Computed values

CoSi2(110) film on Si(110) substrate, Mo on the Co site at the interface (1.59 × 10¹⁴ atoms per square centimeter) was studied in r²SCAN (remark: another sort of site lies lower; the contact is strongly strained; an idealized interface; this method failed its lab check), where its interfacial segregation energy relative to bulk CoSi2 equals -0.26 eV.
Within r²SCAN+rVV10 with HSE06 band edges, MgSiAs2 (110)/CdSiAs2 (110), coincidence cell 2 (remark: this method missed its lab check) is found to have a valence band offset (MgSiAs2 relative to CdSiAs2) of -0.35 eV and a conduction band offset (MgSiAs2 relative to CdSiAs2) of -0.05 eV.
Within r²SCAN+rVV10 with dielectric-dependent hybrid r²SCAN band edges, CuGaTe2 (103)/CuInTe2 (103), coincidence cell 2 (remark: not checked against measurements) is found to have a valence band offset (CuGaTe2 relative to CuInTe2) of 0.06 eV and a conduction band offset (CuGaTe2 relative to CuInTe2) of 0.42 eV.
Within r²SCAN+rVV10 with HSE06 band edges, ZnTe (110)/PbTi3O7 (100) is found to have a valence band offset (ZnTe relative to PbTi3O7) of 1.14 eV and a conduction band offset (ZnTe relative to PbTi3O7) of -0.11 eV.
the Pt3In/CdS (000-1) contact was studied in r²SCAN with HSE06 band edges (remark: this method failed its lab check), where its n-SBH equals 0.07 eV and its p-SBH equals 2.10 eV.
the TiPt3/SiGe (100) contact was studied in r²SCAN, where its interfacial energy per unit area (γ_int) equals -0.25 J/m2.
InGaO3 (10-10) on top of CuInO2 (01-12) was studied in r²SCAN+rVV10, where its work of separation W_sep equals 1.13 J/m2, its shortest nearest-neighbor distance across the interface equals 2.21 Å and its potential step due to the interface dipole equals 0.10 eV.
TiAl3 (112) on top of LiNbO3 (11-20) was studied in r²SCAN+rVV10, where its shortest nearest-neighbor distance across the interface equals 1.80 Å and its potential step due to the interface dipole equals -0.21 eV.
Within r²SCAN+rVV10, Pd (100) on top of Y3Al5O12 (100) (remark: this method failed a lab check: work of separation) is found to have a work of separation W_sep of 1.35 J/m2.
the Ti3Pt/CdSe (0001) contact was studied in r²SCAN, where its interfacial energy per unit area (γ_int) equals -0.27 J/m2.
Within r²SCAN+rVV10, InSe (0001) [P-6m2] on top of BAs (111)B is found to have a work of separation W_sep of 0.24 J/m2 and a shortest nearest-neighbor distance across the interface of 3.66 Å.
ZnS1−xSex (x = 0.3125)/AlP (substrate: Al0.8125Ga0.1875P(110)) was studied in HSE06 with spin–orbit coupling (remark: this method failed a lab check: barrier for electrons), where its conduction band offset (AlP relative to ZnS0.6875Se0.3125) equals -0.325 eV.
CuCl (110)/Si (110), coincidence cell 2 was studied in r²SCAN+rVV10 (remark: this method missed its lab check), where its valence band offset (CuCl relative to Si) equals 0.83 eV and its conduction band offset (CuCl relative to Si) equals 0.97 eV.
Y3Si5(0001)/Si(111) interface with Bi substituted for Si (1.3 × 10¹⁴ atoms per square centimeter) was studied in r²SCAN (remark: the Fermi level reaches a band edge; a lone dopant may differ; an idealized interface; this method failed its lab check), where its electron Schottky barrier height shift, doped minus undoped equals -0.07 eV.
Within HSE06 with r²SCAN's spin-orbit shift, a HfNI/PtSe2 heterobilayer is found to have a calculated band gap of PtSe2 of 1.741 eV and a calculated band gap of HfNI of 1.367 eV.
Within r²SCAN, crystalline Ru3Ti on top of a-ZrO2, with 4.5 interfacial O atoms per nm² (remark: a learned potential made the glass) is found to have a workfunction of the detached gate metal of 4.902 eV and a work of separation W_sep without relaxation of 3.374 J/m2.
crystalline Mo3ZrC4 on top of a-ZrO2, with 4.5 interfacial O atoms per nm² was studied in r²SCAN with HSE06 band edges (remark: a learned potential made the glass; doubtful), where its p-SBH equals 3.852 eV.
Within r²SCAN+rVV10 with HSE06 band edges, TmAu (110)/CaCrO4 (101) (remark: this method failed a lab check: a barrier's change between two metals on one substrate; 4f levels left out) is found to have an n-SBH of 0.22 eV and a p-SBH of 3.34 eV.
Within r²SCAN+rVV10, Ir(001) on LaAlO3(10−10) (rhombohedral perovskite structure) (remark: this method failed a lab check: a work of adhesion's change between two substrates) is found to have a work of separation W_sep of 1.36 J/m2, a Wad (capped at 2γ_metal) of 1.36 J/m2 and a contact angle θ of 128 °.
P-1 Nb2Se9(010) on P-4m2 AlGaAs2(100) [zincblende (110)] was studied in r²SCAN+rVV10 with HSE06 band edges, where its valence band offset (Nb2Se9 relative to AlGaAs2) equals -0.28 eV and its conduction band offset (Nb2Se9 relative to AlGaAs2) equals -0.54 eV.
Within HSE06 with r²SCAN's spin-orbit shift, a HgI2/Sb2Te2Se heterobilayer is found to have a calculated band gap of Sb2Te2Se of 0.762 eV and a calculated band gap of HgI2 of 2.560 eV.
Within r²SCAN+rVV10 with HSE06 band edges, Rh (111) bonded to La2O3 (0001) is found to have an n-SBH of 2.84 eV.
Within r²SCAN+rVV10 with HSE06 band edges, HfSeS on MoSe2 is found to have a conduction band offset (HfSeS relative to MoSe2) of -0.886 eV.
Within r²SCAN+rVV10, Cu3Au (111) bonded to La2SiO5 (−101) is found to have an interlayer distance at the interface of 1.96 Å.
CaTiO3 (010) on top of Na2HgO2 (001) was studied in r²SCAN+rVV10, where its work of separation W_sep equals 0.75 J/m2, its shortest nearest-neighbor distance across the interface equals 1.86 Å and its potential step due to the interface dipole equals 2.11 eV.
Within r²SCAN, the Ni3B/SiGe (100) contact is found to have an interfacial energy per unit area (γ_int) of 0.24 J/m2.
Within r²SCAN+rVV10, rhombohedral Ga2O3 (01-12) on top of La2SiO5 (100) is found to have a work of separation W_sep of 1.57 J/m2, a shortest nearest-neighbor distance across the interface of 1.91 Å and a potential step due to the interface dipole of 2.40 eV.
Within r²SCAN+rVV10, the phosphorene monolayer/WSi2 (110) interface is found to have an ideal work of separation (unrelaxed) of 1.864 J/m2, an equilibrium interlayer distance deq of 2.468 Å, a contact work function of 4.273 eV and a vacuum-level shift ΔE_vac upon sheet adsorption of 0.275 eV.
Within r²SCAN with HSE06 band edges, the PdGa/Ga2AsP (110) contact (remark: this method failed its lab check) is found to have an n-SBH of 1.25 eV and a p-SBH of 0.56 eV.
AgNbO3/BiScO3 (substrate: BiScO3(001)) was studied in a dielectric-dependent hybrid with spin–orbit coupling, where its valence band offset (AgNbO3 relative to BiScO3) equals 0.147 eV, its calculated band gap of AgNbO3 equals 2.216 eV and its calculated band gap of BiScO3 equals 3.488 eV.
Cr3Si (100) on top of Sr3GeO (010) was studied in r²SCAN+rVV10 (remark: this method failed a lab check: work of separation), where its work of separation W_sep equals 1.72 J/m2.
the WP2/ZnO (000-1) contact was studied in r²SCAN, where its interfacial energy per unit area (γ_int) equals 1.55 J/m2.